Simulation summary

formula; space group; system; functional; remark; Ti 2p XPS chemical shift relative to the defect-free host [eV]; Ti 2p BE shift due to initial-state effects, relative to the perfect lattice [eV]; final-state term of the Ti 2p CLS (referenced to the defect-free bulk) [eV]
rutile TiO2; P42/mnm; Ni on Ti's site, charge 0, atom: Ti with 6 O at 1.93 to 2.00 Å, 3.5 Å from the defect; r²SCAN ΔSCF; "such values missed their lab check, which had only other elements; metastable, as the same atoms form a lower defect; the ground state's spin is unsure"; -0.04; -0.03; -0.01